DFT results

PET-OMat-S+D3(BJ) (machine-learned potential) predicts that hexagonal MoSeTe in No. 186 (-1% biaxial strain in the (0001) plane) has a ΔE vs. the undeformed cell of 2.605 meV per atom and a direction-averaged in-plane stress σip (positive for tension) of -1.938 GPa.
SevenNet-0 (machine-learned potential) predicts that tetragonal Ag2In4Sn in No. 107 (+1.6% biaxial strain in the (100) plane) has a ΔE vs. the undeformed cell of 0.322 meV per atom and a direction-averaged in-plane stress σip (positive for tension) of 0.156 GPa.
PET-OMat-S (machine-learned potential) gives MoSiC2 in P3m1 (-1.5% biaxial strain in the (0001) plane) a ΔE vs. the undeformed cell of 6.268 meV per atom and a direction-averaged in-plane stress σip (positive for tension) of -5.845 GPa.
GFN1-xTB (tight binding) predicts that Co3NiSi8 in Pm-3m (+2.4% uniaxial strain along [001]) has a ΔE vs. the undeformed cell of 0.442 meV per atom and a uniaxial stress σ (positive in tension) of 0.500 GPa.
CHGNet 0.3.0 (machine-learned potential) predicts that cubic VS2 in No. 205 (-1% biaxial strain in the (001) plane) has a ΔE vs. the undeformed cell of 1.650 meV per atom and a direction-averaged in-plane stress σip (positive for tension) of -2.175 GPa.
PET-OMat-S (machine-learned potential) gives MgSc2Ga2 in P4/mbm (+0.5% biaxial strain in the (001) plane) (remark: doubtful: it relaxed to a cell whose proportions differ from the given one's by over 8%) a ΔE vs. the undeformed cell of 0.262 meV per atom and a direction-averaged in-plane stress σip (positive for tension) of 0.418 GPa.
SevenNet-l3i5 (machine-learned potential) predicts that orthorhombic PbHfS3 in No. 62 (-0.5% uniaxial strain along [010]) has a ΔE vs. the undeformed cell of 0.145 meV per atom and a uniaxial stress σ (positive in tension) of -0.373 GPa.
PET-OMat-S (machine-learned potential) predicts that hexagonal EuGe2 in No. 191 (+2% biaxial strain in the (0001) plane) has a ΔE vs. the undeformed cell of 6.585 meV per atom and a direction-averaged in-plane stress σip (positive for tension) of 2.070 GPa.
EAM (force field) gives monoclinic AuCuPd in No. 10 (+1.2% shear strain between [100] and [010]) (remark: doubtful: it relaxed to a cell whose proportions differ from the given one's by over 8%) a ΔE vs. the undeformed cell of 0.293 meV per atom and a shear stress σs of 0.530 GPa.
PET-OMAD-S (machine-learned potential) gives rhombohedral InAlO3 in No. 161 (+1.5% uniaxial strain along [1-100]) a ΔE vs. the undeformed cell of 1.947 meV per atom and a uniaxial stress σ (positive in tension) of 4.031 GPa.
PET-OMat-S (machine-learned potential) predicts that monoclinic FeCoGeSi in No. 4 (+1% biaxial strain in the (001) plane) has a ΔE vs. the undeformed cell of 2.132 meV per atom and a direction-averaged in-plane stress σip (positive for tension) of 2.875 GPa.
r2SCAN+SOC gives Pt2GeSi in Pmn21 (+2% biaxial strain in the (010) plane, other dimensions held) (remark: doubtful: it includes the strain energy of another functional's geometry) a ΔE vs. the undeformed cell of 7.252 meV per atom.
PBEsol+D3(BJ) gives hexagonal InTe in No. 194 (-3.6% biaxial strain in the (0001) plane) a ΔE vs. the undeformed cell of 19.56 meV per atom and a direction-averaged in-plane stress σip (positive for tension) of -2.780 GPa.
r2SCAN+rVV10 gives alpha2-Ti3Ga (-1.5% uniaxial strain along [11-20]) a ΔE vs. the undeformed cell of 1.513 meV per atom and a uniaxial stress σ (positive in tension) of -2.145 GPa.
PW91 predicts that orthorhombic ordered In0.5Al0.5P0.5As0.5 in No. 25 (+1.5% biaxial strain in the (001) plane, other dimensions held) has a ΔE vs. the undeformed cell of 4.538 meV per atom and a direction-averaged in-plane stress σip (positive for tension) of 2.062 GPa.
PET-OMat-S+D3(BJ) (machine-learned potential) predicts that tetragonal ordered MgSn0.5Si0.5N2 in No. 82 (+1.5% biaxial strain in the (001) plane) has a ΔE vs. the undeformed cell of 1.910 meV per atom and a direction-averaged in-plane stress σip (positive for tension) of 1.750 GPa.
PET-MAD-S 1.6+D3(BJ) (machine-learned potential) predicts that rhombohedral BiSbSTe2 in No. 160 (-1% biaxial strain in the (0001) plane) has a ΔE vs. the undeformed cell of 1.372 meV per atom and a direction-averaged in-plane stress σip (positive for tension) of -0.760 GPa.
MACE-MPA-0 (machine-learned potential) gives orthorhombic RuNi3Si8 in No. 65 (-1% biaxial strain in the (001) plane) a ΔE vs. the undeformed cell of 1.572 meV per atom and a direction-averaged in-plane stress σip (positive for tension) of -1.867 GPa.
PBEsol predicts that CaMg2Bi2 in P-3m1 (-0.5% uniaxial strain along [1-100]) has a ΔE vs. the undeformed cell of 0.175 meV per atom and a uniaxial stress σ (positive in tension) of -0.294 GPa.
PET-MAD-S 1.6 (machine-learned potential) gives tetragonal TiCu in No. 129 (-4.5% biaxial strain in the (001) plane) a ΔE vs. the undeformed cell of 29.12 meV per atom and a direction-averaged in-plane stress σip (positive for tension) of -6.427 GPa.
PBEsol predicts that orthorhombic ordered GaP0.5As0.5 in No. 31 (-1% biaxial strain in the (001) plane) has a ΔE vs. the undeformed cell of 1.872 meV per atom and a direction-averaged in-plane stress σip (positive for tension) of -1.324 GPa.
r2SCAN predicts that La2Zr2O7 in Fd-3m (+1.5% uniaxial strain along [001]) has a ΔE vs. the undeformed cell of 2.057 meV per atom and a uniaxial stress σ (positive in tension) of 3.269 GPa.
PBE gives rhombohedral ordered LiTa0.5Nb0.5O3 in No. 148 (+0.75% uniaxial strain along [1-100]) a ΔE vs. the undeformed cell of 0.337 meV per atom and a uniaxial stress σ (positive in tension) of 1.604 GPa.
PET-OMat-S (machine-learned potential) predicts that orthorhombic MoCr2Si6 in No. 21 (+1% biaxial strain in the (001) plane) has a ΔE vs. the undeformed cell of 2.774 meV per atom and a direction-averaged in-plane stress σip (positive for tension) of 3.460 GPa.
PET-OMAD-S (machine-learned potential) gives orthorhombic ordered Ga0.75Al0.25P in No. 38 (-1% biaxial strain in the (001) plane) a ΔE vs. the undeformed cell of 1.522 meV per atom and a direction-averaged in-plane stress σip (positive for tension) of -1.220 GPa.
MACE-MPA-0 (machine-learned potential) gives m-ZrO2 (+1.5% biaxial strain in the (001) plane, other dimensions held) a ΔE vs. the undeformed cell of 7.656 meV per atom and a direction-averaged in-plane stress σip (positive for tension) of 6.354 GPa.
AM05 gives Ge5SiC2 in R3m (+2% biaxial strain in the (0001) plane, other dimensions held) a ΔE vs. the undeformed cell of 8.318 meV per atom and a direction-averaged in-plane stress σip (positive for tension) of 3.821 GPa.
CHGNet 0.3.0+D3(BJ) (machine-learned potential) gives tetragonal LaSi2NbO8 in No. 119 (+2.4% biaxial strain in the (100) plane, other dimensions held) a ΔE vs. the undeformed cell of 19.52 meV per atom and a direction-averaged in-plane stress σip (positive for tension) of 10.23 GPa.
MACE-MPA-0+D3(BJ) (machine-learned potential) predicts that cubic BN (+2.4% uniaxial strain along [110], other dimensions held) has a ΔE vs. the undeformed cell of 8.136 meV per atom and a uniaxial stress σ (positive in tension) of 18.72 GPa.
SevenNet-0 (machine-learned potential) predicts that naquite (FeSi) (-2% uniaxial strain along [001]) has a ΔE vs. the undeformed cell of 2.010 meV per atom and a uniaxial stress σ (positive in tension) of -3.012 GPa.
GFN1-xTB (tight binding) gives monoclinic RuCo2NiSi8 in No. 10 (-3.6% biaxial strain in the (100) plane, other dimensions held) a ΔE vs. the undeformed cell of 41.38 meV per atom and a direction-averaged in-plane stress σip (positive for tension) of -14.00 GPa.
LDA predicts that chalcopyrite AgInSe2 (-2% biaxial strain in the (001) plane) has a ΔE vs. the undeformed cell of 3.137 meV per atom and a direction-averaged in-plane stress σip (positive for tension) of -0.936 GPa.